DFT results

When HCOOH* → HCO* + OH* on C2H5-precovered Ru(0001) (4.9 C2H5/nm²) (1.02 nm² surface supercell) is calculated with r²SCAN+rVV10//rev-vdW-DF2 (remark: the same calculation in rev-vdW-DF2 missed its lab check on clean surfaces' barriers; the layer has a lower arrangement that the search missed; the search may have missed a lower arrangement of the layer), the barrier height from the adsorbed reactant to the transition state is 0.25 eV, the reverse barrier referenced to the products adsorbed separately is 0.66 eV and the difference in gas-referenced transition-state energy between the covered and clean surfaces (covered − clean) is 0.16 eV.
When the reaction CHCCHCHCO* → CHCCHCHC* + O* on Ir(100) is calculated with RPBE//rev-vdW-DF2, the barrier height from the adsorbed reactant to the transition state is 0.91 eV.
When Rh(hfac)* → Rh(CF3C(O)CC(CF3)O)* + H* over Rh(100), hfac being hexafluoroacetylacetonate (hfac: hexafluoroacetylacetonate) is calculated with rev-vdW-DF2 (remark: this method missed its lab check; a bond is so stretched that an adsorbate may be little more than its pieces; the barrier may be far too high, as the path may not begin at the reactant's lowest pose), the barrier height from the adsorbed reactant to the transition state is 0.81 eV.
We ran rev-vdW-DF2 on the reaction AlHBr2* → AlBr2* + H* on Al-terminated D023-ZrAl3(110) (remark: this method missed its lab check) and found that its barrier height from the adsorbed reactant to the transition state is 0.31 eV and its apparent activation barrier, referenced to the gas-phase reactant is -2.03 eV.
We ran rev-vdW-DF2 on Ni(CH2CHCH2)2* → Ni(CH2CHCH2)* + CH2CHCH2* on CH2CHCH2-precovered (1.7 nm⁻²) Ni/Si-terminated NiSi(111) (1.16 nm² surface supercell) (remark: this method missed its lab check on clean surfaces' barriers; the layer rearranges into a higher form than its reference, and a lower one may exist) and found that its barrier height from the adsorbed reactant to the transition state is 0.15 eV and its apparent activation barrier, referenced to the gas-phase reactant is -1.98 eV.
We ran RPBE//rev-vdW-DF2 on the reaction SiBr3N(CH3)2* → N(CH3)2* + SiBr3* on Si-terminated HfSi(210) (axes b < c < a) (remark: the path may rise further; a lower path, on which other bonds change too, may exist; only an estimate, as no saddle converged; the reactant is unbound in this method, so this means little) and found that its barrier height from the adsorbed reactant to the transition state is 0.82 eV.
When the reaction Co(tmeda)Cl2* → Co(CH3N(CH2)CH2CH2N(CH3)CH3)Cl2* + H* on Co/Si-terminated CoSi(100) precovered with 6.4 Cl per nm² (1.56 nm² cell, tmeda: tetramethylethylenediamine) is calculated with RPBE//rev-vdW-DF2 (remark: the barrier may be too low, as DFT didn't follow the whole path; the reactant is unbound in this method, so this means little), the barrier height from the adsorbed reactant to the transition state is 1.49 eV.
When CH3CH2OH* → CH2CH2OH* + H* on Cp-precovered Mo(110) (2.3 Cp/nm²) (1.75 nm² surface supercell) is calculated with rev-vdW-DF2 (remark: this method missed its lab check on clean surfaces' barriers), the barrier height from the adsorbed reactant to the transition state is 0.81 eV and the reverse barrier referenced to the products adsorbed separately is 1.17 eV.